- BaCaAuAg (space group F-43m): r²SCAN+SOC cell volume per atom 28.6 A^3/atom
- TiW3 (space group Immm): EAM (force field) cell volume per atom 16.3 A^3/atom
- VIr2Rh (space group P4/mmm), +1% biaxial strain in the (110) plane: r²SCAN+SOC cell volume per atom 13.9 A^3/atom
- stannite Ag2CoS4Sn: GGA-PBEsol cell volume per atom 21.4 A^3/atom